Calculated properties

Task: estimate the result of a mean-field microkinetic model on r2SCAN+rVV10//rev-vdW-DF2 (worse than guessing on published processes) for thermal ALD of CoSi2 on Co/Si-terminated CoSi2(110) using the pulse sequence Co(acac)3/SiHCl3/H2 (doses: 10 Pa for 2 s then 100 Pa for 10 s then 100 Pa for 10 s, with 5 s purges, acac: acetylacetonate) (remark: this model missed its lab check; the model has no sink for the precursor's carbon, so any that stays limits growth; some by-products' volatility is assumed; saturation is unsure, as dense layers rebuild the surface; no growth of CoSi2, with solid SiO2 favoured; that may be false, as this functional puts deposition too far uphill).
Answer: net Co growth per cycle at 100 °C 0.00 atoms/nm², net Si growth per cycle at 100 °C 0.00 atoms/nm², net Co growth per cycle at 200 °C 0.00 atoms/nm² and net Si growth per cycle at 200 °C 0.0060 atoms/nm²